DFT (LDA) run on orthorhombic TiOCl (Pmmn, #59) finished: mean density of states in a window of roughly ±0.2 eV centred on E_F = 0.525 states/eV per atom
DFT-PBE run on orthorhombic Hf₃AlN (Cmcm, #63), O dopant on a N site (O_N), sublattice concentration 1/6 (remark: doubtful: it includes the strain energy of another functional's geometry) finished: ΔE_sub = -1.14 eV
DFT-r2SCAN run on orthorhombic WMo (Cmmm, #65), (010) surface, 4.5 Å thin film finished: mean density of states in a window of roughly ±0.2 eV centred on E_F = 0.977 states/eV per atom
PBE+D3 run on orthorhombic SnSiGe₂ (Fmm2, #42) finished: mean density of states in a window of roughly ±0.2 eV centred on E_F = 0.047 states/eV per atom
DFT (LDA) run on trigonal PdTeSe (P3m1, #156), (112̄0) surface, 9.8 Å thin film finished: mean density of states in a window of roughly ±0.2 eV centred on E_F = 0.291 states/eV per atom
DFT (LDA) run on cubic BeFeCoSi (F4̄3m, #216), (110) surface, 5.6 Å thin film (remark: doubtful) finished: workfunction = 5.21 eV
revPBE run on Tl₄H₃F, 2D form (remark: doubtful) finished: conduction band minimum below the vacuum level = 3.21 eV
DFT (LDA) run on orthorhombic PtNiSi₂ (Pmc2₁, #26), (010) surface, 5.7 Å thin film finished: workfunction = 5.03 eV